{"compound": "Al1 Cu1 Ti2(110) surface", "space_group": "Pmmm", "system": "9.2 Å film", "method": "PET-OMat-S (machine-learned potential)", "γ_surf [J m-2]": 1.6}
{"compound": "B4 Mo1 Nb1(112̄0) surface", "space_group": "P6/mmm", "system": "6.2 Å film", "method": "SevenNet-l3i5 (machine-learned potential)", "γ_surf [J m-2]": 1.6}
{"compound": "H-LaBO₃(010) surface", "space_group": "P2₁/m", "system": "7.7 Å film", "method": "CHGNet 0.3.0 (machine-learned potential)", "γ_surf [J m-2]": 0.8}
{"compound": "gamma-TeO₂(001) surface", "space_group": "P2₁2₁2₁", "system": "17.6 Å film", "method": "GGA-PBE", "γ_surf [J m-2]": 0.4}
{"compound": "C1 In2 O1(112̄0) surface", "space_group": "P3m1", "system": "3.7 Å film", "method": "r2SCAN meta-GGA", "γ_surf [J m-2]": 0.9}
{"compound": "B1 YN(110) surface", "system": "10.4 Å film", "method": "GGA-PBEsol", "remark": "doubtful: it includes the strain energy of another functional's geometry", "γ_surf [J m-2]": 2.3}
{"compound": "NbVO4", "space_group": "I41md", "system": "(110) surface, 9.4 Å film", "method": "r2SCAN meta-GGA", "remark": "doubtful: it includes the strain energy of another functional's geometry", "γ_surf [J m-2]": 1.1}
{"compound": "Nb1 O4 Y1(001) surface", "space_group": "P2₁", "system": "15.8 Å film", "method": "GGA-PBE", "remark": "doubtful: it includes the strain energy of another functional's geometry", "γ_surf [J m-2]": 1.7}